First-principles data

We ran r2SCAN+rVV10 on AlInSb2 (I-42d) (species: H2O) and found that its negative of the reaction energy for H2O uptake is 2.80 eV per molecule and its relative mass taken up as H2O in the first step is 7.0 %.
When O5Sr2Ti2 (P42/mmc) (species: H2O) is calculated with r²SCAN, the negative of the reaction energy for H2O uptake is 4.00 eV per molecule and the relative mass taken up as H2O in the first step is 2.3 %.